Q: What does r²SCAN+rVV10 give for LaRuF7 (P21/c)?
A: The energy of formation is -3.09 eV/atom.

Task: estimate the r²SCAN+DMFT at 600 K with a fixed double counting result for Fe₃Cr₃Si₂B (P6̄2m, hexagonal) (double counting: fixed, bands: r2scan, kelvin: 600).
Answer: magnetic ions' share of the states at the poorer edge of the gap by DMFT, taken as 0 if there is no gap or a wide band sets it 0.00 %

Q: What does r2SCAN give for a (013)-oriented VAlBO₄ surface (Imma, orthorhombic) (remark: may be polar)?
A: The surface energy is 0.90 J/m2.

Task: estimate the r2SCAN result for Sr3VSb3 (C2/m).
Answer: energy of formation -0.95 eV/atom

Task: estimate the the RPA on formation and cohesion (on r²SCAN's orbitals) result for B₃O₃N (P6₃/mmc, hexagonal).
Answer: formation energy by the RPA -2.13 eV per atom and cohesive energy by the RPA 6.26 eV per atom

Task: estimate the HSE06 result for defect chalcopyrite ZnGa2Se4 (I-4).
Answer: calculated least direct gap 2.49 eV, density 5.04 g/cm³ and energy above competing phases -26 meV/atom
Experimentally, ZnGa2Se4 (I-4) has a band gap of 2.2 eV (defect chalcopyrite, 298 K, approximate) and a density of 5.21 g/cm³ (defect chalcopyrite, structure uncertain).

Q: What does PBEsol give for Al₃Fe₃Ba₃Li₅NaAs₈P (Pmmn, orthorhombic)?
A: The volume is 19.4 Å³/atom.

Q: What does r²SCAN+rVV10 give for Ti3Sb4 (I-43d)?
A: The volume is 21.2 Å³/atom.

Task: estimate the r²SCAN+rVV10 result for Bi₂PN (P2, monoclinic).
Answer: volume 23.9 Å³/atom

Task: estimate the a photovoltaic cell's simulation (drift-diffusion from r²SCAN and HSE06, with an input set by hand) result for ZnCdSe₂ (P4̄m2, tetragonal) (light: lamp, lifetime: 1, gap: HSE06, bands: semilocal, shift: 0.07) (remark: with an input set by hand).
Answer: cell efficiency under the lamp 31.2 %, open-circuit voltage under the lamp 0.88 V, short-circuit current per watt under the lamp 451 mA/W and fill factor under the lamp 79 %

Q: What does r²SCAN+rVV10 give for Pr₂B₄O₈ICl (P1, triclinic)?
A: The density is 4.50 g/cm³ and the energy above competing phases is 38 meV/atom.

Q: What does r2SCAN give for TiGa₂O₂ (C222₁, orthorhombic) (remark: the magnetic order is undecided)?
A: The net moment is 0.03 μB/atom.

Q: What does r²SCAN+rVV10 give for TiInMn₂Te₅ (P2₁/m, monoclinic)?
A: The volume is 26.7 Å³/atom.

Task: estimate the r²SCAN+rVV10 result for GaBiO₂ (P2₁, monoclinic).
Answer: net moment 0.00 μB/atom

Task: estimate the HSE06 result for MgMnTe2 (P3m1).
Answer: calculated least direct gap 2.86 eV

Task: estimate the r²SCAN+rVV10 result for Mo₂Mg₃O₈F₂ (R3̄m, rhombohedral).
Answer: net moment 0.00 μB/atom

Q: What does r²SCANh give for double perovskite TaInBa₂O₆?
A: The net moment is 0.00 μB/atom.

Task: estimate the HSE06 result for HfMgS₂ (P6₃/mmc, hexagonal).
Answer: calculated least direct gap 1.48 eV

Q: What does r²SCAN+rVV10 give for PdTa2O7 (Pnma)?
A: The net moment is 0.00 μB/atom.

Task: estimate the r²SCAN+U+rVV10 result for CoWO₆C (P2₁/c, monoclinic).
Answer: calculated least direct gap 2.32 eV

Q: What does r2SCAN give for Li4Mg2CdNb2S9 (C2/m)?
A: The density is 3.46 g/cm³ and the cohesive energy is 4.06 eV/atom.

Task: estimate the r²SCAN+rVV10 result for ZrRhCoTe₆ (Pm, monoclinic) (ISPIN = 1).
Answer: volume 25.2 Å³/atom

Q: What does r2SCAN give for Mg3Fe2H14 (P-4)?
A: The volume is 7.0 Å³/atom.

Q: What does HSE06 give for S (P3₁21, trigonal)?
A: The calculated least direct gap is 3.33 eV.